First-principles data

We ran PBE+U on Mn₆NiO₁₂Y [C2/m] and found that its net magnetic moment is 1.2 μB per atom.